Compound  System  Theory  Remark  ΔG‡ at 25 °C (maximum rise in G from the reactants or any prior minimum) [kJ/mol]
In–P bond cleavage in In(OH)2(H2O)-PH2 (a cluster model of InP) by H2SO4 in aqueous solution  3 additional H2O treated explicitly, pre-associated etchant at 1 mol dm⁻³, initial addition of the new group to the metal as an alternative to the lowest route found  LC-ωPBE-D3(BJ)/SMD//B3LYP-D4  this method missed its lab check; the metal has fewer neighbors than in many solids, so may react far more easily than its film; the metal may hold too few waters; ωB97M-V's barriers on metals are below measured ones  74.3